| crystal | case | functional | remark | infrared band strength per cell for out-of-plane polarisation [km/mol] |
|---|---|---|---|---|
| alpha-cristobalite SiO2 (101) surface carrying 4.9 × 10¹⁴ single silanols/cm² | band of the bend of OH bonded to Si (the highest in wavenumber of 3 such; one mode per cell) at the reacting site after the step O-H* + RuCpEt(CO)2 → O-Ru(C5H5)(CO)2* + C2H6, slab model with a cell area of 1.6 nm² | rev-vdW-DF2 | not checked against measurements; the product may have lower forms | 47 |